r²SCAN+rVV10 predicts that GaSiS in P-3m1 has a net spin moment of 0.00 μB/atom.
r2SCAN predicts that Sc8O11 in P-1 has an atomic volume of 12.5 Å^3/atom.